1. hexagonal Rb2LaF6 in P-62m: DFT-r2SCAN reflectance at 450 nm 3 %, reflectance at 550 nm 2 %, reflectance at 633 nm 2 %, reflectance at 650 nm 2 %